First-principles data

At the r2SCAN level, an O atom (bonded to 1 In, 1 Ga and 2 Zn; 3.54 Å from the defect) at interstitial H (charge -1; as H on metal; nearest metals Zn at 1.7 Å, In at 1.9 Å, Zn at 3.2 Å, Ga at 3.3 Å and Ga at 3.3 Å) in amorphous indium gallium zinc oxide with an atomic ratio of In:Ga:Zn = 1:1:2 (remark: not checked against measurements; a learned potential made the glass; usually not the lowest form at this charge; without the cell's charged background, about 0.2 eV higher per unit of positive charge; with the core hole its sign may differ) shows an O 1s XPS binding energy shift (initial-state approximation) referenced to the mean of all O sites in the defect-free film of 0.14 eV and an initial-state ΔBE(O 1s) vs. the same atom without the defect of -0.09 eV. According to transition-state theory on r2SCAN+rVV10, tetrakis(dimethylamido)hafnium adsorbed on a full inhibitor layer of (dimethylamino)trimethylsilane (bound by SiMe3(NMe2) → SiC5H14N* + ½ H2; 1.9 per nm²) on clean Ru(0001) (A = 1.57 nm², P = 10 Pa) (remark: not checked against measurements; with estimated vibrations) has a log10 of the equilibrium site occupancy (fraction of sites) by the intact molecule at 250 °C, neglecting reactions of -9.3. According to r2SCAN+rVV10, the reaction AlMe2(OiPr) → AlC4H10O* + CH3* (AlMe2(OiPr) = isopropoxodimethylaluminium) on clean W(110) (A = 1.13 nm² per cell) (remark: an unconfirmed saddle) has an Al–C separation at the saddle point for the bond that breaks of 2.17 Å and a lower limit on the imaginary-mode wavenumber at the TS of 46 1/cm. According to B2GP-PLYP-D3(BJ)//ωB97X-D3(BJ), the gas-phase dissociative ionization e⁻ + MoCl3(NCMe)2 → MoCl3(NCMe) + MeCN⁺ + 2 e⁻ (NCMe: acetonitrile) (remark: not checked against measurements) has a 0 K thermochemical threshold energy of 13.21 eV. At the r2SCAN-D4//ωB97X-D3(BJ) level, the gas-phase electron-impact dissociative ionization (AlBr₃)2 + e⁻ → AlBr₃⁺ + AlBr₃ + 2e⁻ (remark: not checked against measurements) shows a 0 K thermochemical threshold energy of 11.44 eV. At the r2SCAN+rVV10 level, the ligand transfer F* + Hhfac → hfac* + HF, which hands hfac to a top Hf atom (originally bonded to 6 F) on (1̄11)-oriented HfF₄ surface (surface area of 1.78 nm² per cell) shows an O-Hf separation at the saddle point (bond formed in the reaction) of 2.10 Å, a H-F separation at the saddle point (bond formed in the reaction) of 1.12 Å, an interatomic H-O distance in the activated complex (bond cleaved by the reaction) of 1.22 Å, an interatomic F-Hf distance in the activated complex (bond cleaved by the reaction) of 2.19 Å and a lower bound on the imaginary frequency of the first-order saddle point of 238 1/cm. According to rev-vdW-DF2, CH₃CH₂OH* → CH₃CHOH* + H* on Mo(110) precovered with 1.8 CH₂CHCHCH₂/nm² (in-plane cell area 1.12 nm²) (remark: this method missed its lab check on clean surfaces' barriers; any barrier to entering the layer is left out) has a transition-state level on the energy profile, with the gas-phase reactant as zero of -0.17 eV. At the r2SCAN level, an O atom (bonded to 2 Ga and 1 Zn; 3.09 Å from the defect) at an O vacancy holding one H (charge -1; as H on metal; the missing O was bonded to 1 Ga and 2 Zn; nearest metals Zn at 2.0 Å, Zn at 2.0 Å, Ga at 2.1 Å, In at 2.6 Å and Ga at 3.3 Å) in amorphous indium gallium zinc oxide with an atomic ratio of In:Ga:Zn = 5:1:3 (remark: not checked against measurements; a learned potential made the glass; metals trap two of the electrons, and in HSE06 such forms are almost never as stable as charge +1; without the cell's charged background, about 0.2 eV higher per unit of positive charge; with the core hole its sign may differ) shows an O 1s XPS binding energy shift (initial-state approximation) referenced to the mean of all O sites in the defect-free film of 0.04 eV and an initial-state ΔBE(O 1s) vs. the same atom without the defect of -0.03 eV.